Calculated properties

SCAN run on NbSi (space group P213, No. 198), neutral interstitial hydrogen (H_i), cell size N_atoms = 32 finished: electronic DOS in a window of about ±0.4 eV centered on the Fermi energy = 0.410 states/eV per atom
vdW-DF2 run on IrPd2Sn4(10-11) slab (space group R-3m, No. 166), 10.8 Å thick film finished: computed energy band gap = 0.00 eV
vdW-DF-C09 run on Ta2Cr2O11 (space group R-3m, No. 166), hydrogen at the oxygen position (HO) (site 3 of 3), on 1 of 22 sublattice sites (remark: doubtful: differences from other cells or methods may come from unequal k-meshes, smearings or other settings) finished: highest spin magnetic moment among all atomic sites = 0.857 Bohr magnetons
DFT-PBEsol run on Mg2Zn3S4Te (space group R3m, No. 160) finished: elastic stiffness c44 = 8.13 GPa, ν_H = 0.370, polycrystalline longitudinal sound velocity = 4.730 km s⁻¹, transverse acoustic velocity v_T in polycrystalline form = 2.149 km s⁻¹, Θ_D (elastic) = 256.6 K
DFT-HSE06 run on Ba2NiPd3P8 (space group P-4m2) finished: electronic DOS in a window of about ±0.4 eV centered on the Fermi energy = 0.226 states/eV per atom, largest normal-mode wavenumber at the simulation cell's Brillouin-zone center = 497.1 cm⁻¹, BaPd2P4–BaNi2P4 mixing energy (I4/mmm endmembers as reference) = 9.079 meV/atom
DFT-HSE06 run on IrCo2Pt(1 0 0) slab (space group P4/nmm, No. 129), 7.4 Å thick film (remark: doubtful) finished: electron work function = 4.72 eV
DFT (LDA) run on Bi2O2S (space group Pnnm, No. 58) finished: computed direct band gap = 1.194 eV
DFT-r2SCAN run on AgAu3Sn (space group Cm, No. 8) finished: electronic DOS in a window of about ±0.4 eV centered on the Fermi energy = 0.283 states/eV per atom, G_H = 11.01 GPa, Hill-averaged Young's modulus = 31.94 GPa, Ag4Sn–Au4Sn mixing energy (I4/m endmembers as reference) = -35.75 meV/atom, ν_H = 0.450, polycrystalline longitudinal sound velocity = 2.879 km s⁻¹
r2SCAN+D3(BJ)-ATM+SOC run on K5AuI4 (space group I4/mmm) finished: m_e* = 0.69 mₑ
DFT-r2SCAN run on metacinnabar (HgS), nitrogen at the sulfur position (NS), on 1 of 16 sublattice sites finished: substitutional energy = 3.68 eV
HSE12s run on ZnAlAsSe(11-20) slab (space group R3m, No. 160), 4.0 Å thick film finished: computed energy band gap = 3.31 eV
DFT-PBEsol run on CaRhAl5 (space group P4/mmm), La substituting for Ca, 1 in 4 (remark: doubtful) finished: substitutional energy = -0.66 eV
DFT-HSE06 run on CdSnPSb (space group I212121), V substituting for Sn, 1 in 8 finished: substitutional energy = 0.25 eV
DFT-HSE06 run on Ca3STe2(11-20) slab (space group P-3m1, No. 164), 8.6 Å thick film finished: ⟨d_NN⟩ = 2.907 Å, slab thickness between the outermost nuclei = 7.069 Å, smallest interatomic separation = 2.728 Å
PBEsol+D3(BJ) run on CsKS (space group P4/nmm, No. 129), neutral missing potassium atom (VK), cell size N_atoms = 24 finished: computed largest E_g near the Fermi energy = 2.303 eV, computed E_LUMO − E_HOMO = 0.000 eV
DFT-HSE06 run on Ca3Al2Si2(0 1 0) slab (space group Immm, No. 71), 6.7 Å thick film finished: electron work function = 3.47 eV
WC run on Cu2SnS2Se(1 1 0) slab (space group Cmc21, No. 36), 5.8 Å thick film finished: E_vac − E_CBM = 4.36 eV
DFT-r2SCAN run on InAl2AsSb2 (space group Imm2, No. 44) (remark: doubtful) finished: m_e* = 0.09 mₑ
DFT-r2SCAN run on Cr6AlP (space group Pm-3, No. 200), chlorine at the phosphorus position (ClP), on 1 of 4 sublattice sites finished: electronic DOS in a window of about ±0.4 eV centered on the Fermi energy = 0.737 states/eV per atom
DFT-PBEsol run on Sc2Cu2Sn(1 1 0) slab (space group Cmmm, No. 65), 7.9 Å thick film finished: specific surface energy = 1.63 J/m^2
DFT (LDA) run on RuIr3(1 1 1) slab (space group Pm-3m, No. 221), 4.4 Å thick film (remark: doubtful: it includes the strain energy of another functional's geometry) finished: specific surface energy = 3.33 J/m^2
DFT-HSE06 run on IrGa4Al (space group I4/mcm, No. 140) finished: bulk modulus K = 110 GPa
DFT-r2SCAN run on TaW2Mo2 (space group R-3m, No. 166), titanium at the tungsten position (TiW), on 1 of 14 sublattice sites finished: a-axis length = 4.510 Å, c-axis length = 13.74 Å, mean distance between the dopant and its 8 nearest neighbours = 2.764 Å, relative change in volume per atom = -0.065 %
PET-OMat-S (machine-learned potential) run on Y3Ag2Si4 (space group C2/m, No. 12) finished: bulk modulus K = 85 GPa